{"compound": "PtMoTe4", "space_group": "P-6m2", "system": "+1% biaxial strain in the (0001) plane", "method": "LDA", "DOS near EF (about ±0.2 eV) [states/eV per atom]": 0.499}
{"compound": "CuNi", "space_group": "P-6m2", "method": "WC", "remark": "doubtful", "DOS near EF (about ±0.2 eV) [states/eV per atom]": 0.821}
{"compound": "Cd2NF", "space_group": "P-3m1", "system": "same cell size and shape as Ca2NF", "method": "GGA-PBE", "DOS near EF (about ±0.2 eV) [states/eV per atom]": 0.186, "⟨vF⟩ [10⁵ m/s]": 1.977}
{"compound": "L21 SnFe2Ti", "system": "(001) plane strained biaxially by -0.5%", "method": "GGA-PBEsol", "remark": "doubtful", "DOS near EF (about ±0.2 eV) [states/eV per atom]": 0.135}
{"compound": "NiPtCoFe", "space_group": "Pmmm", "system": "(001) plane strained biaxially by +1.5%", "method": "r²SCAN", "DOS near EF (about ±0.2 eV) [states/eV per atom]": 0.522, "⟨vF⟩ [10⁵ m/s]": 4.256, "spin polarization P close to the Fermi level [%]": -38.68, "maximum local spin moment [μB]": 3.212}
{"compound": "Nb2TaC3", "space_group": "Immm", "system": "(100) plane strained biaxially by -2.4%", "method": "PW91", "DOS near EF (about ±0.2 eV) [states/eV per atom]": 0.331}
{"compound": "FeCoAu", "space_group": "Pmm2", "method": "GGA-PBE", "DOS near EF (about ±0.2 eV) [states/eV per atom]": 0.899, "spin polarization P close to the Fermi level [%]": -65.71, "maximum local spin moment [μB]": 2.799}
{"compound": "Ni3FeMn2", "space_group": "Pmmm", "system": "uniaxially strained by -2% along [100]", "method": "vdW-DF-cx", "DOS near EF (about ±0.2 eV) [states/eV per atom]": 1.254, "spin polarization P close to the Fermi level [%]": 23.66, "maximum local spin moment [μB]": 2.337}
{"compound": "ZnSiTe3", "system": "2D sheet", "method": "r²SCAN", "DOS near EF (about ±0.2 eV) [states/eV per atom]": 0.315}
{"compound": "ZrCuPb", "space_group": "P63/mmc", "method": "GGA-PBE", "DOS near EF (about ±0.2 eV) [states/eV per atom]": 0.388}
{"compound": "MnAgRb2F6", "space_group": "Fm-3m", "method": "GGA-PBEsol", "DOS near EF (about ±0.2 eV) [states/eV per atom]": 0.214, "spin polarization P close to the Fermi level [%]": 100, "maximum local spin moment [μB]": 3.334}
{"compound": "ordered Sn0.5Ge0.25Si0.25", "space_group": "Pmm2", "system": "uniaxially strained by +1% along [001]", "method": "LDA", "remark": "doubtful", "DOS near EF (about ±0.2 eV) [states/eV per atom]": 0.090}
{"compound": "Ag3BO3", "space_group": "R32", "system": "+2.4% uniaxial strain along [0001]", "method": "rSCAN", "remark": "doubtful: the average over energy may be far from the value at the Fermi level itself, and can even change the other way", "DOS near EF (about ±0.2 eV) [states/eV per atom]": 0.218}
{"compound": "PdSnTe2S2", "space_group": "P2/m", "method": "r2SCAN+rVV10", "DOS near EF (about ±0.2 eV) [states/eV per atom]": 0.193}
{"compound": "Zr2TiNbN4", "space_group": "Pmmm", "method": "GGA-PBEsol", "DOS near EF (about ±0.2 eV) [states/eV per atom]": 0.393}
{"compound": "WNbS2Se2", "system": "2D sheet", "method": "GGA-PBE", "DOS near EF (about ±0.2 eV) [states/eV per atom]": 0.517}
{"compound": "HfMoCN", "space_group": "P3m1", "system": "-2.4% biaxial strain in the (0001) plane", "method": "SCAN", "DOS near EF (about ±0.2 eV) [states/eV per atom]": 0.799, "⟨vF⟩ [10⁵ m/s]": 2.949}
{"compound": "Ta2Si", "space_group": "I4/mcm", "method": "GGA-PBEsol", "DOS near EF (about ±0.2 eV) [states/eV per atom]": 0.557, "direction-averaged Drude plasma frequency [eV]": 3.367, "ab-plane unscreened plasma frequency [eV]": 3.102, "Drude plasma energy ħω_p along the c axis [eV]": 3.842, "bulk resistivity × MFP, directional mean [10⁻¹⁶ Ω m²]": 18.26, "basal-plane resistivity scaling figure of merit (ρ0λ) [10⁻¹⁶ Ω m²]": 19.43}
{"compound": "K2TlIn", "space_group": "F-43m", "method": "GGA-PBE", "DOS near EF (about ±0.2 eV) [states/eV per atom]": 0.258, "⟨vF⟩ [10⁵ m/s]": 5.498}
{"compound": "Al2Cu3Ni3", "space_group": "R-3m", "system": "same cell size and shape as Ni3Cu3Sn2", "method": "GGA-PBE", "DOS near EF (about ±0.2 eV) [states/eV per atom]": 0.573}
{"compound": "CaCuSnO4", "space_group": "I4mm", "system": "at 1.5 GPa", "method": "GGA-PBEsol", "DOS near EF (about ±0.2 eV) [states/eV per atom]": 0.105}
{"compound": "SnIn2Au3", "space_group": "C2/m", "method": "AM05", "DOS near EF (about ±0.2 eV) [states/eV per atom]": 0.302}
{"compound": "In2Ag", "space_group": "P-3m1", "method": "GGA-PBEsol", "DOS near EF (about ±0.2 eV) [states/eV per atom]": 0.311, "⟨vF⟩ [10⁵ m/s]": 10.82}
{"compound": "NbS2", "system": "sheet", "method": "r²SCAN", "DOS near EF (about ±0.2 eV) [states/eV per atom]": 0.892}